| Crystal | Space group | System | experiment | Theory | Result |
|---|---|---|---|---|---|
| CrMn₂AlB₄ | Pmmm | no spin | - | r²SCAN | density 5.81 g/cm³; cohesive energy 5.10 eV/atom; states at Fermi level 0.462 per eV per atom |
| Sr16HgCo7Te8O48 | P-1 | - | - | r2SCAN+U | density 6.15 g/cm³; energy above competing phases 9 meV/atom |
| Ac6PuO12 | R-3 | - | - | r²SCAN | density 8.62 g/cm³; energy above competing phases -22 meV/atom; cohesive energy 6.60 eV/atom |
| Bi₂Sn₂Te₅ | P-3m1 | - | - | r2SCAN+rVV10 | density 7.04 g/cm³; energy above competing phases 27 meV/atom; cohesive energy 2.98 eV/atom; states at Fermi level 0.04 per eV per atom |
| TaWMo | Fmm2 | - | - | r2SCAN+rVV10 | density 15.67 g/cm³; energy above competing phases 82 meV/atom; cohesive energy 7.66 eV/atom; states at Fermi level 0.45 per eV per atom |
| CsCuO | Cmcm | - | - | r2SCAN+rVV10 | density 4.67 g/cm³; energy above competing phases -48 meV/atom; cohesive energy 3.68 eV/atom |
| Y₃BiS₆ | P2₁/m | - | - | r²SCAN | density 4.94 g/cm³; energy above competing phases 27 meV/atom; cohesive energy 5.12 eV/atom |
| NbRu | Immm | no spin | - | r²SCAN | density 10.21 g/cm³; cohesive energy 6.67 eV/atom; states at Fermi level 0.616 per eV per atom |
| Ag₂In₂TeS₃ | C2 | - | - | r2SCAN+rVV10 | density 5.29 g/cm³; energy above competing phases 43 meV/atom; cohesive energy 3.40 eV/atom |
| BaB₂O₄ | Pbcn | - | BaB2O4 (β, R3c): density 3.85 g/cm³ (298 K) | r²SCAN | density 3.75 g/cm³; energy above competing phases 11 meV/atom; cohesive energy 6.54 eV/atom |
| Mg4Se3S | Pmm2 | - | - | r2SCAN+rVV10 | density 3.03 g/cm³; energy above competing phases 36 meV/atom; cohesive energy 3.80 eV/atom |
| PtVTe₅ | Cmcm | no spin | - | r2SCAN+rVV10 | density 7.82 g/cm³; cohesive energy 3.68 eV/atom; states at Fermi level 0.226 per eV per atom |
| SrZn₂O₃ | Immm | - | - | r²SCAN | density 5.98 g/cm³; energy above competing phases 32 meV/atom; cohesive energy 4.25 eV/atom |
| AlSiCN | Pmc2₁ | - | - | r2SCAN+rVV10 | density 3.24 g/cm³; energy above competing phases 200 meV/atom; cohesive energy 6.07 eV/atom |
| TaSbO₄ | Pbcn | - | TaSbO4 (stibiotantalite, Pna21): density 7.53 g/cm³ (calculated from X-ray cell) | r2SCAN+rVV10 | density 7.35 g/cm³; energy above competing phases 143 meV/atom; cohesive energy 6.08 eV/atom |
| Ca₁₅Bi₃₂SnO₆₄ | Cm | no spin | - | r2SCAN+rVV10 | density 7.38 g/cm³; cohesive energy 4.54 eV/atom |
| TlAg₁₆B₁₅Se₃₂ | I-4 | - | - | r²SCAN | density 6.11 g/cm³; energy above competing phases 67 meV/atom; cohesive energy 3.59 eV/atom |
| Cu15TiMo8O32 | P1 | - | - | r²SCAN | density 4.96 g/cm³; energy above competing phases 98 meV/atom; cohesive energy 4.99 eV/atom |
| MgPdIn₃ | C2/m | - | - | r2SCAN+rVV10 | density 7.09 g/cm³; energy above competing phases 66 meV/atom; cohesive energy 3.13 eV/atom; states at Fermi level 0.33 per eV per atom |
| Y2IrO6 | P21/c | - | - | r²SCAN | density 6.60 g/cm³; cohesive energy 6.07 eV/atom |
| Mg₂HfZr₂ | I4/mmm | - | - | r²SCAN | density 6.01 g/cm³; energy above competing phases -4 meV/atom; cohesive energy 4.27 eV/atom; states at Fermi level 0.69 per eV per atom |
| Zn₇AlSn₈As₁₆ | I-4 | - | - | HSEsol | density 5.47 g/cm³; energy above competing phases 28 meV/atom |
| ZrVN | P4/nmm | - | - | r²SCAN | density 6.78 g/cm³; energy above competing phases -54 meV/atom; cohesive energy 6.41 eV/atom; states at Fermi level 0.35 per eV per atom |
| Ag4In | I4/m | - | - | r²SCAN | density 10.00 g/cm³; energy above competing phases 2 meV/atom; cohesive energy 2.82 eV/atom; states at Fermi level 0.27 per eV per atom |
| CuBe35Se36 | Cm | - | - | r²SCAN | density 4.07 g/cm³; energy above competing phases 90 meV/atom; cohesive energy 3.99 eV/atom |
| MgPd5Te | P4/mmm | - | - | r²SCAN | density 9.57 g/cm³; energy above competing phases -47 meV/atom; cohesive energy 3.96 eV/atom; states at Fermi level 0.31 per eV per atom |
| NaInSi₂O₆ clinopyroxene | - | - | density 4.13 g/cm³ (pyroxene, calculated from X-ray cell) | r²SCAN | density 4.13 g/cm³; energy above competing phases -23 meV/atom; cohesive energy 5.62 eV/atom |
| GdCuS₂ | P2₁/c | - | - | r²SCAN | density 6.24 g/cm³; energy above competing phases -24 meV/atom; cohesive energy 5.05 eV/atom |
| MgNi₄O₈ | R-3m | - | - | r2SCAN+U | density 4.81 g/cm³; energy above competing phases 57 meV/atom |
| CeZr₃O₈ | I-42m | - | - | r²SCAN | density 6.32 g/cm³; energy above competing phases 55 meV/atom; cohesive energy 7.33 eV/atom |
| Ag₂HgGeTe₃S | P1 | - | - | r2SCAN+rVV10 | density 6.53 g/cm³; energy above competing phases 35 meV/atom; cohesive energy 2.84 eV/atom |
| lacunar spinel GaMo₄Se₈ | - | - | - | r²SCAN | density 6.69 g/cm³; energy above competing phases 15 meV/atom; cohesive energy 4.21 eV/atom |